compound; space group; case; method; remark; result; lab value
monoclinic Ag2CO3; -; Ir on the Ag site (IrAg), 1 in 12; r2SCAN+rVV10; -; "theoretical width of the largest electronic gap close to E_F 0.463 eV; theoretical HOMO-LUMO energy gap ΔE_HL 0.463 eV"; undoped Ag2CO3 (monoclinic, P21/m): band gap 2.5 eV
TlPO3; P2_1/c, no. 14; (001) face, 18.1 Å film; r2SCAN; -; E_vac − E_VBM 6.94 eV; -
In3As2Sb; Pmm2; neutral In vacancy (site 3 of 4), 24-atom cell, from the pure elements; rev-vdW-DF2; doubtful: it includes the strain energy of another functional's geometry; E_f 1.88 eV; -
FePt5Zn4; P4/mmm, no. 123; (101) face, 11.1 Å film; PBEsol; -; magnetization M 0.36 μB per atom; -
anti-ReO3-type Na3N; -; C on the N site (CN), 1 in 8; r2SCAN; -; substitution energy E_sub 3.20 eV; -
Mg2La; P6_3/mmc, no. 194; Pb on the Mg site (PbMg) (site 1 of 2), 1 in 24; r2SCAN; -; electronic DOS in a window of about ±0.4 eV centered on the Fermi energy 0.957 states/eV per atom; -
monoclinic ZrO2; P2_1/c, no. 14; Na on the Zr site (NaZr), 1 in 8; r2SCAN+rVV10; -; substitution energy E_sub 12.24 eV; -
In6Ga2P2As5Te; Cm, no. 8; close pair; HSE06; doubtful: it includes the strain energy of another functional's geometry; pair binding energy (negative = bound) 0.258 eV; -
CuRuBr6; C2/m, no. 12; nanosheet, 1 layer; r2SCAN+D3(BJ); -; ΔH_f -0.49 eV atom⁻¹; -
TaNiCu; P-6m2, no. 187; -; PBEsol+DMFT; -; "maximum long-time d-shell magnetic moment in the paramagnetic phase 0.081 μB; largest instantaneous d-shell moment m_inst 1.036 μB; mass enhancement m*/m 1.179"; -
CuAl2Se4; I-42m; -; optB86b-vdW; -; electronic DOS in a window of about ±0.2 eV centered on the Fermi energy 0.577 states/eV per atom; -
UIrAl; P-62m; (10-10) surface, 17.7 Å film; PBEsol; -; theoretical band gap 0.00 eV; -
Sc3Se; Cmcm, no. 63; (001) face, 16.9 Å film; LDA; -; electronic DOS in a window of about ±0.2 eV centered on the Fermi energy 1.199 states/eV per atom; -
Y4As3Sb; Cmmm, no. 65; Te on the As site (TeAs) (site 1 of 2), 1 in 12; HSE12s; -; electronic DOS in a window of about ±0.4 eV centered on the Fermi energy 0.105 states/eV per atom; -
TiIrZn2; F-43m; -; PBEsol; -; ΔH_f -0.41 eV atom⁻¹; -
Si2CSn; Fmm2, no. 42; (100) face, 5.5 Å film; HISS; -; theoretical band gap 0.89 eV; -
BaIrRhB2; I-4m2; (100) surface, 5.8 Å film; HSE12s; -; theoretical band gap 0.00 eV; -
ZrNiB4; Cmmm; Co substituting for Ni, 1 in 4; PBEsol; -; electronic DOS in a window of about ±0.4 eV centered on the Fermi energy 0.306 states/eV per atom; -
MnNiSn; F-43m, no. 216; -; MS-B86bl; doubtful: it includes the strain energy of another functional's geometry; ΔH_f -0.19 eV atom⁻¹; -
Cu3Sn; P6_3/mmc, no. 194; (11-20) face, 13.7 Å film; r2SCAN+SOC; -; E_vac − E_F 4.51 eV; -
Y4Co4InGa; P4/m, no. 83; -; PBEsol; -; "mixing enthalpy with respect to P4/mbm Y2Co2In and P4/mbm Y2Co2Ga -0.993 meV per atom; Poisson's ratio from the Hill-averaged bulk and shear moduli 0.315; longitudinal wave velocity of the polycrystalline aggregate 4.568 km/s; polycrystalline shear wave velocity 2.375 km/s; Debye temperature from elastic constants 299.7 K"; -
Y2Pd5Ge2; P4/mmm, no. 123; -; MACE-MPA-0 (machine-learned potential); -; ΔH_f -0.85 eV atom⁻¹; -
wolframite-type ScTaO4; P2/c, no. 13; Ag on the Sc site (AgSc), 1 in 4; HSE06; -; "theoretical width of the largest electronic gap close to E_F 2.986 eV; theoretical HOMO-LUMO energy gap ΔE_HL 1.640 eV; total spin magnetic moment of the cell 2 μB; maximum local spin moment 0.881 μB"; -
La2Ni2O5; C2/c, no. 15; -; PBEsol; doubtful; ΔH_f -2.27 eV atom⁻¹; -